Compound, Symmetry, System, Functional, Remark, Result
fluorite-type SrCl2, Fm-3m, electrons, r2SCAN + SOC, -, peak relaxation-time-normalized power factor at 300 K 13 ×10¹⁰ W/(m K² s); peak relaxation-time-normalized power factor at 600 K 35 ×10¹⁰ W/(m K² s); peak relaxation-time-normalized power factor at 900 K 59 ×10¹⁰ W/(m K² s)
Ta2O5, Cm, -, r2SCAN meta-GGA, signs depend on the cell's orientation, piezoelectric strain coefficient d11 -4.5 pC/N; piezoelectric strain coefficient d12 2.2 pC/N; piezoelectric strain coefficient d13 4.0 pC/N; piezoelectric strain coefficient d15 0.7 pC/N; piezoelectric strain coefficient d24 -2.2 pC/N; piezoelectric strain coefficient d26 5.4 pC/N
Cu₂ZnSiSe₃S, "Cm, No. 8", -, r2SCAN meta-GGA, signs depend on the cell's orientation, piezoelectric strain coefficient d31 -0.1 pC/N; piezoelectric strain coefficient d32 0.2 pC/N; piezoelectric strain coefficient d33 0.7 pC/N; piezoelectric strain coefficient d35 0.0 pC/N
Sn2GeSi, I-42d, -, r2SCAN meta-GGA, -, wavenumber of the highest-lying longitudinal polar phonon 344 cm^-1